DFT results

1. Sr6Mn3FeO14 in Amm2: r²SCAN (remark: the magnetic order is undecided) net magnetization 0.29 μB/atom